Relaxed structures from a DFT study of atomic H adsorbed on Ru(0001) precovered with 1.9 cod per nm²

They can include metastable forms and reference structures, such as a clean host or a free molecule. Learned potentials proposed many of the starting structures, and made any amorphous part.

A slab (C24H37Ru100), relaxed in rev-vdW-DF2 with the first 50 atoms held:
161
Lattice="13.5531 0 0 -6.7765 11.7373 0 0 0 25" pbc="T T F"
Ru 0 1.565 6
Ru 2.711 1.565 6
Ru 5.421 1.565 6
Ru 8.132 1.565 6
Ru 10.842 1.565 6
Ru -1.355 3.912 6
Ru 1.355 3.912 6
Ru 4.066 3.912 6
Ru 6.777 3.912 6
Ru 9.487 3.912 6
Ru -2.711 6.26 6
Ru 0 6.26 6
Ru 2.711 6.26 6
Ru 5.421 6.26 6
Ru 8.132 6.26 6
Ru -4.066 8.607 6
Ru -1.355 8.607 6
Ru 1.355 8.607 6
Ru 4.066 8.607 6
Ru 6.776 8.607 6
Ru -5.421 10.955 6
Ru -2.711 10.955 6
Ru 0 10.955 6
Ru 2.711 10.955 6
Ru 5.421 10.955 6
Ru 1.355 0.782 8.138
Ru 4.066 0.782 8.138
Ru 6.777 0.782 8.138
Ru 9.487 0.782 8.138
Ru 12.198 0.782 8.138
Ru 0 3.13 8.138
Ru 2.711 3.13 8.138
Ru 5.421 3.13 8.138
Ru 8.132 3.13 8.138
Ru 10.843 3.13 8.138
Ru -1.355 5.477 8.138
Ru 1.355 5.477 8.138
Ru 4.066 5.477 8.138
Ru 6.777 5.477 8.138
Ru 9.487 5.477 8.138
Ru -2.711 7.825 8.138
Ru 0 7.825 8.138
Ru 2.711 7.825 8.138
Ru 5.421 7.825 8.138
Ru 8.132 7.825 8.138
Ru -4.066 10.172 8.138
Ru -1.355 10.172 8.138
Ru 1.355 10.172 8.138
Ru 4.066 10.172 8.138
Ru 6.777 10.172 8.138
Ru 0.018 1.558 10.261
Ru 2.695 1.561 10.273
Ru 5.42 1.555 10.253
Ru 8.126 1.571 10.254
Ru 10.849 1.566 10.263
Ru -1.36 3.922 10.254
Ru 1.358 3.896 10.269
Ru 4.073 3.92 10.274
Ru 6.779 3.928 10.257
Ru 9.474 3.91 10.268
Ru 5.437 6.246 10.28
Ru -2.696 6.265 10.281
Ru 0.008 6.277 10.268
Ru 2.705 6.267 10.276
Ru 8.112 6.251 10.264
Ru -4.059 8.601 10.274
Ru -1.339 8.588 10.264
Ru 1.34 8.597 10.263
Ru 4.072 8.602 10.264
Ru 6.772 8.599 10.274
Ru 0.015 10.947 10.257
Ru 2.711 10.947 10.268
Ru -5.416 10.977 10.26
Ru -2.721 10.967 10.264
Ru 5.425 10.967 10.272
Ru 4.147 0.773 12.312
Ru 6.783 0.773 12.303
Ru 9.474 0.793 12.341
Ru 12.143 0.79 12.33
Ru -0.042 3.122 12.345
Ru 2.716 3.127 12.343
Ru 5.444 3.096 12.348
Ru 8.18 3.075 12.319
Ru 10.836 3.144 12.31
Ru -1.399 5.418 12.314
Ru 1.369 5.47 12.335
Ru 4.072 5.481 12.349
Ru 8.113 7.826 12.336
Ru 5.395 7.895 12.319
Ru -4.052 10.186 12.33
Ru -1.307 10.202 12.333
Ru 1.378 10.229 12.317
Ru 4.075 10.155 12.343
Ru 6.75 10.198 12.345
Ru 9.498 5.424 12.363
Ru -2.689 7.814 12.352
Ru 2.72 7.861 12.36
Ru 1.382 0.78 12.841
Ru 6.776 5.489 12.834
Ru 0.002 7.806 12.838
H 4.026 11.714 13.431
H 5.252 3.15 14.186
H 2.429 3.223 14.246
H 0.139 3.274 14.185
H 1.55 5.561 14.202
H 9.491 5.764 14.228
H 2.673 7.55 14.244
H 8.347 7.744 14.177
H -2.651 8.139 14.229
H -4.23 10.041 14.182
H 7.032 10.065 14.221
H -1.545 10.155 14.166
C 0.542 2.185 14.335
C 5.994 4.054 14.325
H 4.147 5.16 14.255
C 7.616 6.838 14.34
C -0.806 9.255 14.321
C -4.644 11.124 14.35
C 1.99 2.172 14.425
C 5.277 5.311 14.427
C 8.353 5.59 14.395
C 0.815 6.457 14.355
C 1.541 7.713 14.414
C -1.516 7.995 14.412
C -6.092 11.124 14.404
H 7.465 2.646 14.933
H 12.148 1.66 15.006
H -0.68 5.089 15.005
H 6.131 8.212 14.99
H 0.648 10.666 14.961
H -2.709 11.714 15.003
C 7.045 3.591 15.322
C 0.227 9.716 15.335
C 3.032 0.049 15.381
C -0.368 1.523 15.357
C -0.22 6.02 15.379
C 6.592 7.283 15.373
C 8.184 4.599 15.542
C 13.465 0.023 15.555
C 2.703 1.529 15.611
C 5.482 6.251 15.611
C -1.329 7.057 15.603
C 1.366 8.708 15.557
H 9.129 4.047 15.668
H 2.312 9.259 15.685
H 5.73 11.229 15.668
H 3.635 2.08 15.814
H -2.278 6.533 15.801
H 4.538 6.779 15.822
H -0.292 2.064 16.323
H 6.557 3.338 16.287
H 0.278 5.764 16.337
H 7.099 7.548 16.324
H -0.274 9.956 16.296
H -3.774 11.22 16.335
H 2.067 1.653 16.506
H 8.024 5.171 16.475
H 5.703 5.639 16.504
H -1.119 7.668 16.499
H 1.206 8.138 16.491
H -6.298 11.59 16.489

A slab (C24H37Ru100), relaxed in rev-vdW-DF2 with the first 50 atoms held:
161
Lattice="13.5531 0 0 -6.7765 11.7373 0 0 0 25" pbc="T T F"
Ru 0 1.565 6
Ru 2.711 1.565 6
Ru 5.421 1.565 6
Ru 8.132 1.565 6
Ru 10.842 1.565 6
Ru -1.355 3.912 6
Ru 1.355 3.912 6
Ru 4.066 3.912 6
Ru 6.777 3.912 6
Ru 9.487 3.912 6
Ru -2.711 6.26 6
Ru 0 6.26 6
Ru 2.711 6.26 6
Ru 5.421 6.26 6
Ru 8.132 6.26 6
Ru -4.066 8.607 6
Ru -1.355 8.607 6
Ru 1.355 8.607 6
Ru 4.066 8.607 6
Ru 6.776 8.607 6
Ru -5.421 10.955 6
Ru -2.711 10.955 6
Ru 0 10.955 6
Ru 2.711 10.955 6
Ru 5.421 10.955 6
Ru 1.355 0.782 8.138
Ru 4.066 0.782 8.138
Ru 6.777 0.782 8.138
Ru 9.487 0.782 8.138
Ru 12.198 0.782 8.138
Ru 0 3.13 8.138
Ru 2.711 3.13 8.138
Ru 5.421 3.13 8.138
Ru 8.132 3.13 8.138
Ru 10.843 3.13 8.138
Ru -1.355 5.477 8.138
Ru 1.355 5.477 8.138
Ru 4.066 5.477 8.138
Ru 6.777 5.477 8.138
Ru 9.487 5.477 8.138
Ru -2.711 7.825 8.138
Ru 0 7.825 8.138
Ru 2.711 7.825 8.138
Ru 5.421 7.825 8.138
Ru 8.132 7.825 8.138
Ru -4.066 10.172 8.138
Ru -1.355 10.172 8.138
Ru 1.355 10.172 8.138
Ru 4.066 10.172 8.138
Ru 6.777 10.172 8.138
Ru -2.704 10.959 10.241
Ru 0.01 1.562 10.251
Ru 2.723 1.562 10.275
Ru 5.417 1.56 10.281
Ru 8.116 1.564 10.265
Ru 10.843 1.575 10.275
Ru -1.362 3.929 10.261
Ru 1.357 3.921 10.27
Ru 4.068 3.911 10.279
Ru 6.775 3.918 10.27
Ru 9.495 3.916 10.284
Ru -0.018 6.244 10.263
Ru -2.684 6.254 10.26
Ru 2.713 6.266 10.272
Ru 5.418 6.291 10.263
Ru 8.124 6.268 10.267
Ru -4.075 8.618 10.28
Ru -1.355 8.595 10.277
Ru 1.351 8.621 10.27
Ru 4.086 8.589 10.263
Ru 6.757 8.599 10.264
Ru -5.408 10.963 10.278
Ru -0.003 10.971 10.252
Ru 2.697 10.959 10.269
Ru 5.423 10.951 10.276
Ru 1.313 0.794 12.313
Ru 9.524 0.785 12.328
Ru 12.219 0.768 12.334
Ru 2.707 3.148 12.309
Ru 5.412 3.147 12.318
Ru 8.143 3.148 12.328
Ru 1.402 5.454 12.312
Ru 6.836 5.455 12.314
Ru 9.443 5.466 12.307
Ru -2.733 7.818 12.34
Ru 0.033 7.829 12.343
Ru -4.04 10.187 12.326
Ru -1.335 10.175 12.306
Ru 1.34 10.174 12.306
Ru 4.043 10.214 12.32
Ru 0.054 3.134 12.354
Ru 10.811 3.155 12.371
Ru 4.05 5.467 12.366
Ru 8.127 7.792 12.351
Ru 2.698 7.856 12.35
Ru 6.758 10.205 12.367
Ru 4.053 0.792 12.489
Ru 6.815 0.807 12.478
Ru -1.337 5.48 12.845
Ru 5.424 7.827 12.851
H 10.859 0.032 13.445
H -0.147 2.917 14.176
H 11.131 2.969 14.233
H 2.635 7.666 14.191
H -2.537 7.923 14.208
H 8.162 8.066 14.199
H -1.236 9.837 14.244
H 7.024 10.031 14.229
H 5.391 3.523 14.271
C -0.545 4.024 14.324
H 3.83 5.716 14.284
H -0.228 7.873 14.266
C 3.785 7.871 14.335
C 6.904 1.916 14.37
H 7.818 2.569 14.4
C -1.993 4.036 14.4
C -2.125 6.843 14.357
C -0.676 6.829 14.437
C 7.016 7.877 14.36
C 6.295 9.136 14.397
H -3.69 10.768 14.397
C -2.776 11.426 14.372
C 4.516 6.624 14.453
C 7.229 0.532 14.601
C 3.67 1.068 14.621
H 8.312 0.359 14.707
H 2.59 1.235 14.744
H 9.489 6.24 14.941
C 5.739 2.684 14.963
H 1.396 4.556 14.996
H 7.409 5.886 14.986
H 3.27 9.829 14.984
C -1.607 10.65 14.952
C 3.908 9.003 15.343
C 0.36 4.671 15.361
C -3.045 6.158 15.352
C 6.876 6.767 15.391
C 4.471 2.013 15.5
C 5.347 9.514 15.534
C -0.344 11.328 15.491
C 10.827 4.675 15.575
C 0.064 6.161 15.594
H 5.329 10.612 15.615
H 9.886 4.127 15.747
C 5.421 6.378 15.655
H 3.795 2.847 15.762
H 6.162 3.297 15.787
H 1.014 6.696 15.762
H -2.016 10.015 15.768
H 0.335 10.499 15.762
H 5.371 5.318 15.946
H 0.299 4.107 16.314
H -3.049 6.712 16.314
H 7.39 7.045 16.333
H 3.48 8.68 16.315
H 6.198 0.101 16.443
H 4.7 1.512 16.459
H -2.115 4.538 16.485
H -0.533 6.301 16.513
H 5.017 6.945 16.512
H 5.773 9.137 16.481

A slab (C24H37Ru100), relaxed in rev-vdW-DF2 with the first 50 atoms held:
161
Lattice="13.5531 0 0 -6.7765 11.7373 0 0 0 25" pbc="T T F"
Ru 0 1.565 6
Ru 2.711 1.565 6
Ru 5.421 1.565 6
Ru 8.132 1.565 6
Ru 10.842 1.565 6
Ru -1.355 3.912 6
Ru 1.355 3.912 6
Ru 4.066 3.912 6
Ru 6.777 3.912 6
Ru 9.487 3.912 6
Ru -2.711 6.26 6
Ru 0 6.26 6
Ru 2.711 6.26 6
Ru 5.421 6.26 6
Ru 8.132 6.26 6
Ru -4.066 8.607 6
Ru -1.355 8.607 6
Ru 1.355 8.607 6
Ru 4.066 8.607 6
Ru 6.776 8.607 6
Ru -5.421 10.955 6
Ru -2.711 10.955 6
Ru 0 10.955 6
Ru 2.711 10.955 6
Ru 5.421 10.955 6
Ru 1.355 0.782 8.138
Ru 4.066 0.782 8.138
Ru 6.777 0.782 8.138
Ru 9.487 0.782 8.138
Ru 12.198 0.782 8.138
Ru 0 3.13 8.138
Ru 2.711 3.13 8.138
Ru 5.421 3.13 8.138
Ru 8.132 3.13 8.138
Ru 10.843 3.13 8.138
Ru -1.355 5.477 8.138
Ru 1.355 5.477 8.138
Ru 4.066 5.477 8.138
Ru 6.777 5.477 8.138
Ru 9.487 5.477 8.138
Ru -2.711 7.825 8.138
Ru 0 7.825 8.138
Ru 2.711 7.825 8.138
Ru 5.421 7.825 8.138
Ru 8.132 7.825 8.138
Ru -4.066 10.172 8.138
Ru -1.355 10.172 8.138
Ru 1.355 10.172 8.138
Ru 4.066 10.172 8.138
Ru 6.777 10.172 8.138
Ru 10.857 1.549 10.263
Ru -0.012 1.561 10.267
Ru 2.719 1.552 10.253
Ru 5.419 1.559 10.268
Ru 8.125 1.572 10.253
Ru -1.354 3.89 10.267
Ru 1.35 3.914 10.272
Ru 4.065 3.932 10.259
Ru 6.766 3.915 10.268
Ru 9.492 3.91 10.256
Ru 2.726 6.243 10.278
Ru 5.408 6.245 10.262
Ru -2.706 6.279 10.269
Ru -0.003 6.265 10.276
Ru 8.14 6.26 10.276
Ru -4.049 8.585 10.262
Ru -1.374 8.593 10.264
Ru 1.364 8.607 10.27
Ru 4.063 8.586 10.276
Ru 6.776 8.608 10.268
Ru -2.698 10.948 10.251
Ru 0.006 10.944 10.262
Ru -5.439 10.954 10.264
Ru 2.711 10.957 10.259
Ru 5.428 10.978 10.268
Ru 1.389 0.738 12.336
Ru 4.069 0.773 12.306
Ru 6.775 0.803 12.343
Ru 9.465 0.808 12.339
Ru 2.758 3.109 12.331
Ru 5.466 3.071 12.319
Ru 8.134 3.143 12.308
Ru 10.811 3.157 12.31
Ru 9.457 5.404 12.315
Ru -1.354 5.457 12.343
Ru 1.36 5.478 12.35
Ru 5.409 7.842 12.347
Ru 2.68 7.884 12.318
Ru 1.377 10.148 12.344
Ru 6.781 10.126 12.312
Ru -4.016 10.184 12.328
Ru -1.327 10.232 12.334
Ru 4.075 10.166 12.348
Ru -0.047 3.14 12.352
Ru 6.791 5.42 12.365
Ru 0.014 7.845 12.355
Ru 8.149 7.825 12.36
Ru 12.207 0.768 12.835
Ru 4.07 5.467 12.841
Ru -2.704 7.81 12.837
H 0.076 10.962 13.429
H 9.423 0.603 14.19
H 1.404 0.956 14.19
H 0.242 2.944 14.23
H 2.587 3.158 14.181
H -1.171 5.547 14.207
H 6.789 5.782 14.222
H -0.047 7.538 14.246
H 5.642 7.768 14.184
H 8.175 8.158 14.22
H -4.242 10.149 14.16
H 3.801 10.389 14.244
C 0.253 0.786 14.339
C 10.572 0.794 14.327
C 3.308 4.067 14.338
H 1.447 5.151 14.264
C 4.915 6.853 14.335
C -3.516 9.24 14.324
C -0.465 2.044 14.405
C 2.572 5.314 14.437
C 5.652 5.606 14.394
C -1.903 6.446 14.354
C -1.178 7.703 14.418
C -4.239 7.987 14.399
C 4.518 11.276 14.418
H 4.788 2.668 14.945
H 10.108 2.768 14.948
H 10.154 5.074 14.974
H 3.436 8.227 14.992
H 7.454 10.544 14.979
H -2.093 10.654 15.022
C 10.705 1.923 15.335
C 4.359 3.609 15.337
C -2.951 6.006 15.364
C 3.89 7.294 15.37
C -2.502 9.688 15.364
C 6.886 11.409 15.364
C 12.153 2.379 15.565
C 5.49 4.626 15.553
C 2.775 6.268 15.609
C -4.064 7.039 15.582
C -1.352 8.689 15.569
C 5.435 10.97 15.597
H -1.385 3.468 15.729
H 6.439 4.082 15.686
H -0.411 9.247 15.695
H 8.539 6.512 15.767
H 1.832 6.802 15.807
H 5.414 9.888 15.799
H 10.231 1.625 16.293
H 3.874 3.351 16.301
H -2.466 5.746 16.327
H 4.398 7.55 16.322
H -3.021 9.889 16.323
H -6.181 11.702 16.317
H -0.989 1.924 16.485
H 5.324 5.205 16.479
H 2.986 5.666 16.512
H -3.863 7.642 16.486
H -1.502 8.11 16.499
H 5.018 11.459 16.496

A slab (C24H37Ru100), relaxed in rev-vdW-DF2 with the first 50 atoms held:
161
Lattice="13.5531 0 0 -6.7765 11.7373 0 0 0 25" pbc="T T F"
Ru 0 1.565 6
Ru 2.711 1.565 6
Ru 5.421 1.565 6
Ru 8.132 1.565 6
Ru 10.842 1.565 6
Ru -1.355 3.912 6
Ru 1.355 3.912 6
Ru 4.066 3.912 6
Ru 6.777 3.912 6
Ru 9.487 3.912 6
Ru -2.711 6.26 6
Ru 0 6.26 6
Ru 2.711 6.26 6
Ru 5.421 6.26 6
Ru 8.132 6.26 6
Ru -4.066 8.607 6
Ru -1.355 8.607 6
Ru 1.355 8.607 6
Ru 4.066 8.607 6
Ru 6.776 8.607 6
Ru -5.421 10.955 6
Ru -2.711 10.955 6
Ru 0 10.955 6
Ru 2.711 10.955 6
Ru 5.421 10.955 6
Ru 1.355 0.782 8.138
Ru 4.066 0.782 8.138
Ru 6.777 0.782 8.138
Ru 9.487 0.782 8.138
Ru 12.198 0.782 8.138
Ru 0 3.13 8.138
Ru 2.711 3.13 8.138
Ru 5.421 3.13 8.138
Ru 8.132 3.13 8.138
Ru 10.843 3.13 8.138
Ru -1.355 5.477 8.138
Ru 1.355 5.477 8.138
Ru 4.066 5.477 8.138
Ru 6.777 5.477 8.138
Ru 9.487 5.477 8.138
Ru -2.711 7.825 8.138
Ru 0 7.825 8.138
Ru 2.711 7.825 8.138
Ru 5.421 7.825 8.138
Ru 8.132 7.825 8.138
Ru -4.066 10.172 8.138
Ru -1.355 10.172 8.138
Ru 1.355 10.172 8.138
Ru 4.066 10.172 8.138
Ru 6.777 10.172 8.138
Ru 0.028 1.563 10.275
Ru 2.696 1.564 10.265
Ru 5.421 1.553 10.257
Ru 8.12 1.567 10.253
Ru 10.841 1.573 10.279
Ru -1.361 3.914 10.265
Ru 1.353 3.915 10.274
Ru 4.076 3.922 10.265
Ru 6.779 3.931 10.256
Ru 9.477 3.909 10.263
Ru 5.441 6.248 10.282
Ru -2.705 6.274 10.275
Ru 0.007 6.275 10.268
Ru 2.698 6.268 10.273
Ru 8.11 6.252 10.261
Ru -4.054 8.614 10.267
Ru -1.335 8.591 10.272
Ru 1.335 8.604 10.257
Ru 4.064 8.604 10.254
Ru 6.774 8.6 10.261
Ru -5.42 10.975 10.257
Ru -2.73 10.97 10.281
Ru 0.003 10.953 10.26
Ru 2.718 10.959 10.256
Ru 5.425 10.968 10.263
Ru 4.139 0.776 12.315
Ru 6.768 0.781 12.308
Ru 9.475 0.803 12.337
Ru 12.143 0.801 12.334
Ru 2.714 3.143 12.335
Ru 5.452 3.101 12.34
Ru 8.174 3.072 12.32
Ru 10.835 3.142 12.317
Ru -1.402 5.478 12.346
Ru 4.065 5.504 12.35
Ru -2.746 7.85 12.316
Ru 2.755 7.836 12.312
Ru 8.128 7.821 12.34
Ru 5.376 7.896 12.314
Ru 4.076 10.148 12.326
Ru 1.373 10.193 12.342
Ru 6.741 10.197 12.334
Ru -0.042 3.1 12.354
Ru 9.477 5.433 12.352
Ru 1.397 5.512 12.357
Ru -4.042 10.179 12.356
Ru -1.369 10.175 12.357
Ru 1.359 0.789 12.844
Ru 6.771 5.488 12.834
Ru -0.003 7.829 12.834
H 4.015 11.723 13.412
H 5.237 3.185 14.178
H 2.527 3.262 14.198
H -1.201 5.333 14.194
H 1.101 5.369 14.23
H 9.479 5.729 14.209
H 8.381 7.73 14.171
H -4.309 10.049 14.233
H 6.942 10.006 14.167
H 1.218 10.332 14.192
H 0.243 3.192 14.251
C 5.984 4.073 14.332
H 4.146 5.199 14.267
C -0.783 6.421 14.339
C 7.627 6.837 14.336
C 0.821 9.235 14.329
H -1.052 10.286 14.259
C -6.203 11.092 14.338
C 0.689 2.143 14.426
C 2.139 2.17 14.351
C 5.274 5.334 14.437
C 8.341 5.577 14.389
C 0.665 6.43 14.401
C -0.627 9.226 14.423
C -4.755 11.106 14.402
H 7.436 2.647 14.944
H 2.77 8.649 14.935
H 4.087 1.591 14.978
H -2.711 7.02 14.997
H 6.171 8.231 15.009
H 5.428 11.544 15.128
C 7.026 3.598 15.331
C 1.742 8.558 15.331
C 3.056 1.502 15.362
C -1.675 7.094 15.371
C 6.62 7.292 15.378
C 6.476 11.721 15.41
C 8.174 4.595 15.544
C 2.748 0.015 15.579
C -0.065 1.495 15.583
C 5.494 6.278 15.615
C 1.414 7.076 15.564
C -1.345 8.574 15.6
H -1.038 2 15.687
H 9.116 4.037 15.668
H 2.35 6.52 15.733
H 4.56 6.825 15.816
H -2.28 9.121 15.799
H -3.083 11.216 15.756
H 3.027 2.054 16.323
H 6.534 3.353 16.295
H -1.647 6.527 16.325
H 7.138 7.54 16.328
H 1.728 9.119 16.288
H 6.637 11.189 16.369
H 0.496 1.696 16.515
H 8.024 5.173 16.474
H 5.698 5.669 16.514
H 0.811 6.949 16.481
H -0.718 8.7 16.501
H -4.642 11.609 16.487

A slab (C24H36Ru100), relaxed in rev-vdW-DF2 with the first 50 atoms held:
160
Lattice="13.5531 0 0 -6.7765 11.7373 0 0 0 25" pbc="T T F"
Ru 0 1.565 6
Ru 2.711 1.565 6
Ru 5.421 1.565 6
Ru 8.132 1.565 6
Ru 10.842 1.565 6
Ru -1.355 3.912 6
Ru 1.355 3.912 6
Ru 4.066 3.912 6
Ru 6.777 3.912 6
Ru 9.487 3.912 6
Ru -2.711 6.26 6
Ru 0 6.26 6
Ru 2.711 6.26 6
Ru 5.421 6.26 6
Ru 8.132 6.26 6
Ru -4.066 8.607 6
Ru -1.355 8.607 6
Ru 1.355 8.607 6
Ru 4.066 8.607 6
Ru 6.776 8.607 6
Ru -5.421 10.955 6
Ru -2.711 10.955 6
Ru 0 10.955 6
Ru 2.711 10.955 6
Ru 5.421 10.955 6
Ru 1.355 0.782 8.138
Ru 4.066 0.782 8.138
Ru 6.777 0.782 8.138
Ru 9.487 0.782 8.138
Ru 12.198 0.782 8.138
Ru 0 3.13 8.138
Ru 2.711 3.13 8.138
Ru 5.421 3.13 8.138
Ru 8.132 3.13 8.138
Ru 10.843 3.13 8.138
Ru -1.355 5.477 8.138
Ru 1.355 5.477 8.138
Ru 4.066 5.477 8.138
Ru 6.777 5.477 8.138
Ru 9.487 5.477 8.138
Ru -2.711 7.825 8.138
Ru 0 7.825 8.138
Ru 2.711 7.825 8.138
Ru 5.421 7.825 8.138
Ru 8.132 7.825 8.138
Ru -4.066 10.172 8.138
Ru -1.355 10.172 8.138
Ru 1.355 10.172 8.138
Ru 4.066 10.172 8.138
Ru 6.777 10.172 8.138
Ru -2.704 10.96 10.241
Ru 0.006 1.562 10.253
Ru 2.724 1.562 10.274
Ru 5.417 1.56 10.281
Ru 8.121 1.56 10.266
Ru 10.844 1.573 10.274
Ru -1.362 3.929 10.264
Ru 1.357 3.922 10.269
Ru 4.069 3.912 10.279
Ru 6.775 3.919 10.269
Ru 9.497 3.915 10.289
Ru -0.019 6.245 10.264
Ru -2.684 6.253 10.26
Ru 2.712 6.265 10.269
Ru 5.42 6.293 10.265
Ru 8.124 6.267 10.267
Ru -4.076 8.619 10.28
Ru -1.355 8.596 10.277
Ru 1.352 8.623 10.271
Ru 4.087 8.595 10.257
Ru 6.755 8.6 10.265
Ru 5.422 10.95 10.275
Ru -5.409 10.963 10.281
Ru -0.003 10.972 10.253
Ru 2.697 10.96 10.269
Ru 1.313 0.801 12.314
Ru 9.545 0.771 12.318
Ru 12.199 0.76 12.318
Ru 2.71 3.15 12.308
Ru 5.412 3.148 12.319
Ru 8.141 3.146 12.329
Ru 1.405 5.456 12.312
Ru 6.838 5.454 12.315
Ru 9.442 5.467 12.308
Ru -2.733 7.817 12.339
Ru 0.034 7.83 12.343
Ru 8.126 7.792 12.349
Ru 2.703 7.854 12.344
Ru -4.037 10.187 12.328
Ru -1.334 10.174 12.306
Ru 1.35 10.183 12.306
Ru 4.046 10.239 12.315
Ru 0.057 3.132 12.355
Ru 10.811 3.141 12.381
Ru 4.05 5.47 12.363
Ru 6.745 10.218 12.376
Ru 4.053 0.793 12.487
Ru 6.818 0.809 12.482
Ru -1.334 5.479 12.841
Ru 5.428 7.826 12.849
H -0.136 2.918 14.175
H 11.141 2.955 14.233
H 2.635 7.701 14.185
H -2.542 7.918 14.206
H 8.165 8.061 14.194
H -1.234 9.829 14.238
H 7.053 10.04 14.23
H 5.389 3.516 14.275
C -0.541 4.025 14.32
H 3.824 5.744 14.29
H -0.233 7.874 14.263
C 3.788 7.898 14.326
C 6.902 1.911 14.377
H 7.815 2.565 14.408
C -1.988 4.03 14.394
C -2.127 6.838 14.352
C -0.678 6.828 14.433
C 7.016 7.885 14.357
C 6.311 9.153 14.393
H -3.692 10.76 14.388
C -2.777 11.419 14.364
C 4.51 6.648 14.461
C 7.228 0.527 14.607
C 3.667 1.06 14.618
H 8.309 0.352 14.713
H 2.586 1.224 14.744
H 9.488 6.227 14.932
H 3.321 9.893 14.888
C -1.608 10.643 14.946
C 5.735 2.678 14.967
H 1.399 4.559 14.994
H 7.401 5.898 15.001
C -3.046 6.149 15.346
C 3.916 9.057 15.302
C 0.362 4.674 15.358
C 6.871 6.784 15.398
C 4.466 2.005 15.5
C 5.361 9.532 15.525
C -0.348 11.32 15.49
C 10.831 4.667 15.57
C 0.065 6.164 15.589
H 5.363 10.63 15.624
H 9.892 4.116 15.744
C 5.414 6.401 15.664
H 3.789 2.838 15.761
H 6.155 3.291 15.793
H 1.014 6.7 15.755
H -2.021 10.005 15.758
H 0.33 10.491 15.76
H 5.361 5.341 15.953
H 0.301 4.109 16.311
H -3.056 6.703 16.308
H 7.386 7.07 16.338
H 3.44 8.789 16.268
H 6.19 0.088 16.444
H 4.694 1.504 16.459
H -2.109 4.534 16.479
H -0.531 6.304 16.509
H 5.012 6.969 16.521
H 5.765 9.129 16.471
